When an A15 GaMo₃(100) slab (space group Pm3̄n, cubic) (outermost layer Mo, subsurface Mo₂Ga) is calculated with DFT-r2SCAN, the E_vac − EF is 4.10 eV.
We ran r2SCAN+rVV10 on an In₄Se₃S₂(100) slab (space group C2/m, monoclinic) (outermost layer half a layer of Se, subsurface In) and found that its E_vac − EF is 4.76 eV.